Simulation summary

Formula & Symmetry & System & Functional & Result \\
\hline
Fe₂RhAu & P4/mmm, tetragonal & - & r2SCAN & near-Fermi-level density of states (DOS, window half-width ≈ 0.4 eV) 0.632 states/eV per atom; spin polarization P close to the Fermi level -61.28 %; max. atomic spin moment ms 3.273 μ_B \\
TiNb2Sb & P42/mmc & neutral Ti-on-Nb antisite, 32-atom cell & optB88-vdW & near-Fermi-level density of states (DOS, window half-width ≈ 0.4 eV) 1.142 states/eV per atom \\
Mo3W5Cr & Imm2 & - & HSE06 & near-Fermi-level density of states (DOS, window half-width ≈ 0.4 eV) 0.391 states/eV per atom; ΔE_mix vs. I4/mmm Mo₈Cr and I4/mmm W₈Cr -8.758 meV/atom \\
ZrAgAl & P31m & neutral Ag interstitial, 27-atom cell & LDA & near-Fermi-level density of states (DOS, window half-width ≈ 0.4 eV) 0.601 states/eV per atom \\